DFT results

formula & space group & system & method & remark & result \\
\hline
β-Si3N4 & - & nitrogen-site vacancy (V_N), charge +2, spin 1/2, on the N site with 3 Si at a mean 1.73 Å, about Cs symmetry, nucleus: N with 3 Si at 1.68 to 1.76 Å, 4.71 Å from the atom with the most spin & r2SCAN on HSE06 geometries & this charge is never the stable one & ¹⁴N NQCC -1.83 MHz; ∫(ρ↑ − ρ↓) dV over the atom's Voronoi cell 0.042 electrons \\
wurtzite AlN & P63mc & Si on N's site, charge +1, spin 1, about Cs symmetry, nucleus: N with 4 Al at 1.86 to 1.89 Å, 3.05 Å from the atom with the most spin & r2SCAN on HSE06 geometries & the sign means little, as η is near 1 & ¹⁴N NQCC 0.43 MHz \\